DFT results

Sr3Cu4Au2 in C2/m, No. 12 / r²SCAN / EFG tensor eigenvalue V_zz for Au: 23.6 ×10²¹ V/m² / asymmetry parameter of the electric field gradient at Au: 0.13 / magnitude of e²qQ/h at the Au site: 312 MHz / highest nuclear quadrupole resonance frequency of gold: 157 MHz
Ca8Pt2Sb in C2/m, No. 12 / r²SCAN / EFG tensor eigenvalue V_zz for Pt: -8.30 ×10²¹ V/m² / asymmetry parameter of the electric field gradient at Pt: 0.55
ordered Ge0.3125Si0.6875 in P1, No. 1 / r2SCAN + SOC (remark: The undoped crystal's own electrons and holes change the coefficient by 10 μV/K or more up to 10¹⁹ per cm³ at 900 K, and the second set's often at heavier doping and lower temperature too. Those values hang on the gap, and on giving electrons and holes the same relaxation time. r2SCAN usually makes a gap too narrow. HSE06 gives these bands a gap of 1.03 eV) / S (undoped, τ ∝ 1/DOS, 600 K): 150 μV/K / S (undoped, τ ∝ 1/DOS, 900 K): 111 μV/K
Y8MgAg2 in C2/m / r²SCAN / Curie-Weiss temperature θ_CW: 29 K